Q: What does DFT-PBEsol give for Al₂RhZr (#63)?
A: The D(E) averaged from about 0.2 eV below to about 0.2 eV above EF is 0.611 states/eV per atom, the G_VRH is 59.80 GPa, the modulus of elasticity (Hill average) is 157.5 GPa, the ν (Hill average) is 0.317, the vL (polycrystal) is 5.991 km/s and the polycrystalline shear wave velocity is 3.103 km/s.

Task: estimate the PBE0 result for Cu2NiSiO4 (P2/m) (+0.8% uniaxial strain along [001]).
Answer: total magnetic moment per atom 0.25 Bohr magnetons per atom

Task: estimate the DFT-PBEsol result for ZnMgSeTe (#24) (pressurized to 8 GPa).
Answer: frequency of the lowest Γ-point optical mode (negative values denote imaginary frequencies) 27.14 cm^-1

Task: estimate the DFT-HSE06 result for ZnCd₂BeTe₄ (#160) (+2% isotropic strain within the (0001) plane).
Answer: calculated energy gap 1.88 eV